First-principles data

Q: What does PBE give for the (001) surface of ScAlO3 (C2/m) (12.8 Å film)?
A: The ionisation energy is 6.1 eV.

Task: estimate the PBE0@PBE result for the (10-10) surface plane of greenockite (cadmium monosulfide) (3.6 Å film).
Answer: ionisation energy 6.7 eV
Experimentally, CdS (P63mc) has an ionisation energy of 7.21 eV.

Q: What does PBEsol give for the (11-20) surface of ilmenite-type MgGeO3 (R-3) (5.0 Å film)?
A: The ionisation energy is 6.9 eV.

Q: What does PW91 give for a two-dimensional crystal of Sn₂Ge₂SSe₃ (Pm) (2 layers) (remark: doubtful)?
A: The ionisation energy is 3.5 eV.

Task: estimate the PBEsol result for the (11-20) surface of In2Al3As5 (R3m) (4.1 Å film).
Answer: ionisation energy 5.5 eV

Task: estimate the HSE06 result for a sheet of SnPbSSe.
Answer: ionisation energy 4.5 eV

Task: estimate the LDA result for the (0001) surface plane of yttrium sesquioxide (R-3c) (10.0 Å film).
Answer: ionisation energy 3.9 eV

Q: What does LDA give for a two-dimensional crystal of monoclinic gallium monotelluride (C2/m) (2 layers)?
A: The ionisation energy is 5.0 eV.
In the lab, GaTe (C2/m) shows an ionisation energy of 4.95 eV.

Q: What does PBEsol give for the (11-20) surface of wurtzite ZnS (P63mc) (3.8 Å film)?
A: The ionisation energy is 6.3 eV.
In the lab, ZnS (phase not stated) shows an ionisation energy of 7.5 eV (photothreshold).

Task: estimate the r²SCAN result for As_Te in a sheet of molybdenum(IV) telluride (12.5% As) (remark: doubtful).
Answer: ionisation energy 5.0 eV

Q: What does PBEsol give for the (10-10) surface of hexagonal Na3Bi (P63/mmc) (4.7 Å film)?
A: The ionisation energy is 2.8 eV.

Task: estimate the PBE+D3(BJ) result for a two-dimensional crystal of indium(II) telluride.
Answer: ionisation energy 5.1 eV